Simulation summary

formula; symmetry; functional; remark; crystallographic density D_x [g/cc]
La2Pd3PtGa4; P-4m2; DFT (r2SCAN); elastically unstable; 9.09
Ni2RuPtAl4; R-3m; DFT (r2SCAN); elastically unstable; 8.40
NaIn(AsO4)F; C2/c; DFT (r2SCAN); -; 4.58
Ca2NiIr3As4; P-4m2; DFT (r2SCAN); -; 9.44
Ir(SO4)2; C2/m; r²SCAN+rVV10; -; 4.54
Ag2HgSnTe2Se2; Fmm2; r²SCAN+rVV10; -; 6.47
Ag2HfTeO6; R3; DFT (r2SCAN); elastically unstable; 7.37
BaSnSiSe4; P2_1/m; r²SCAN+rVV10; -; 4.98
Sr3CrN4; Pmn2_1; DFT (r2SCAN); elastically unstable; 4.24
PuAu2Si2; I4/mmm; DFT (r2SCAN); -; 12.3
Ga2AsS4; P4/nnc; DFT (r2SCAN); -; 3.60
Fe5Ga2Al; I4/mmm; DFT (r2SCAN); elastically unstable; 7.35
Ca2La6CoRu; Fm-3m; DFT (r2SCAN); -; 5.05
CsV2O4(IO3)3; Ima2; DFT (r2SCAN); -; 4.61
BaCrF5; C2/c; r²SCAN+U; -; 3.86
AgBiGeTe3; Imm2; r²SCAN+rVV10; -; 7.57
SnGeSe2; P2_1/m; r²SCAN+rVV10; -; 5.86
Mg8CoSn2; C2/m; DFT (r2SCAN); -; 3.47
Ti3SnO7; P21/m; DFT (r2SCAN); -; 4.71
Cu6GaO8Cl; Fm-3m; DFT (r2SCAN); -; 5.65
AgSnGeO5; C2/c; DFT (r2SCAN); -; 6.25
Ti3Te; Pm-3n; DFT (r2SCAN); -; 6.45
Ag2SnTe2; C2/c; r²SCAN+rVV10; -; 6.86
C12H16CaN12O16Rb2; C2/m; r²SCAN+rVV10; -; 2.23
LaPt2GaAl; P4/nmm; DFT (r2SCAN); elastically unstable; 10.6
ScCu4Sn; F-43m; DFT (r2SCAN); elastically unstable; 7.95
Sr2Ca3Sb3; P6_3/mcm; r²SCAN+rVV10; -; 4.12
BiAsN; C2/m; r²SCAN+rVV10; elastically unstable; 5.86
Ba5Ca; P4/mmm; DFT (r2SCAN); -; 3.18
Ba2Ni2Cu; R-3m; r²SCAN+rVV10; -; 5.46
La2AgIrO6; R-3; DFT (r2SCAN); -; 8.10
InAlP2S8; P222; r²SCAN+rVV10; elastically unstable; 2.35